Simulation summary

[MS1] ordered SnGe0.5Si1.5N4 (Cc, No. 9): computed band gap = 2.25 eV
[r2SCAN meta-GGA] MgAc2O4 (I4/mmm, No. 139), (1 0 0)-oriented surface, 7.9 Å thick layer: computed band gap = 2.94 eV
[HSE06 hybrid DFT] GaAlPAs (P3m1): computed band gap = 1.95 eV
[DFT (PBEsol)] ordered YSc1.5Ga0.5N3 (C2/m, No. 12): computed band gap = 0.23 eV